## tetragonal CaCu2O4 (I4_1/a, No. 88)
r2SCAN results
energy of formation: -1.50 eV/atom

## orthorhombic DyCd5 (Cmmm, No. 65)
r2SCAN results
energy of formation: -0.21 eV/atom

## orthorhombic Ca2CdO3 (Cmcm, No. 63)
HSE06 results
energy of formation: -2.30 eV/atom

## CuCd2InSe4 (I-42m)
HSE06 results
energy of formation: -0.67 eV/atom

## orthorhombic Ca2SnO4 (calcium orthostannate) (Pbam, No. 55)
r2SCAN+rVV10 results
energy of formation: -2.80 eV/atom

## orthorhombic Lu3Pd4Si4 (Immm, No. 71), treated as non-magnetic
r2SCAN+rVV10 results
energy of formation: -0.94 eV/atom

## Cd3Zn2TeSe4 (C2)
r2SCAN results
energy of formation: -0.74 eV/atom

## Zr10Sn3Bi3 (P-62m)
r2SCAN+rVV10 results
energy of formation: -0.56 eV/atom

## tetragonal Mg2HgZnSe4 (I-42m, No. 121)
r2SCAN+rVV10 results
energy of formation: -0.98 eV/atom

## rhombohedral ordered Hg0.2Zn0.8Se (R3m, No. 160)
HSE06+D3 results
energy of formation: -0.70 eV/atom

## cubic PbSi53 (F-43m, No. 216)
HSE06 results
energy of formation: 0.03 eV/atom

## MgPt2Ga2 (Pmmn)
r2SCAN results
energy of formation: -0.73 eV/atom

## tetragonal ZrMnRh2 (P4/mmm, No. 123)
r2SCAN results
energy of formation: -0.77 eV/atom

## HgCd (R-3m)
r2SCAN results
energy of formation: 0.00 eV/atom
observed: HgCd (β): formation enthalpy = -8.7 kJ/mol, or -0.0451 eV/atom (298 K, relative to liquid Hg)

## monoclinic Cu2CdSiTeS3 (Cm, No. 8)
r2SCAN results
energy of formation: -0.51 eV/atom

## tetragonal TbVO4 (terbium vanadate) (I4_1/a, No. 88)
r2SCAN results
energy of formation: -3.29 eV/atom

## cubic ordered Mg0.75Zn0.25S (Pm-3m, No. 221)
r2SCAN results
energy of formation: -1.42 eV/atom

## rhombohedral Ba2LaPd9 (R-3m, No. 166)
r2SCAN results
energy of formation: -0.60 eV/atom

## monoclinic Cu2HgGeSe2S2 (C2, No. 5)
HSE06 results
energy of formation: -0.38 eV/atom

## cubic In16BiAs15 (I-43m, No. 217)
r2SCAN+rVV10 results
energy of formation: -0.33 eV/atom

## LaMg5Ni2 (Immm)
r2SCAN results
energy of formation: -0.12 eV/atom

## tetragonal ZnBeSi2N4 (I-4, No. 82)
r2SCAN+rVV10 results
energy of formation: -1.19 eV/atom

## triclinic Sn8IrW7O32 (P1, No. 1)
r2SCAN results
energy of formation: -1.89 eV/atom

## monoclinic Sc2TiN3 (C2/m, No. 12)
r2SCAN results
energy of formation: -2.10 eV/atom

## ThCr2Si2-type BaRh2As2 (I4/mmm, No. 139)
r2SCAN results
energy of formation: -0.94 eV/atom

## orthorhombic LaZrPt (Pnma, No. 62)
r2SCAN results
energy of formation: -0.86 eV/atom

## orthorhombic Nb36PdSi23 (Pmm2, No. 25), treated as non-magnetic
r2SCAN results
energy of formation: -0.69 eV/atom

## rhombohedral Ni7GeC32O32 (R3, No. 146), treated as non-magnetic
r2SCAN+rVV10 results
energy of formation: -0.57 eV/atom

## hexagonal Zn18W17MoN36 (P-6m2, No. 187)
r2SCAN results
energy of formation: -0.41 eV/atom

## KYbSe2 (R-3m)
r2SCAN+rVV10 results
energy of formation: -1.83 eV/atom

## tetragonal Ga2MoO6 (P4_2/mnm, No. 136)
r2SCAN results
energy of formation: -2.01 eV/atom

## orthorhombic YPdAu (Cmcm, No. 63)
r2SCAN results
energy of formation: -0.87 eV/atom